* VO(SeO3) (vanadyl selenite) (space group P21/c, no. 14): r2SCAN+U rms atomic displacement of vanadium per Cartesian direction at 298 K 0.081 angstrom, rms atomic displacement of selenium per Cartesian direction at 298 K 0.081 angstrom, rms atomic displacement of oxygen per Cartesian direction at 298 K 0.106 angstrom
* AlPO4 (aluminum orthophosphate) (space group I-4, no. 82): r²SCAN Al-projected mean phonon frequency 489 cm^-1, P-projected mean phonon frequency 670 cm^-1, O-projected mean phonon frequency 538 cm^-1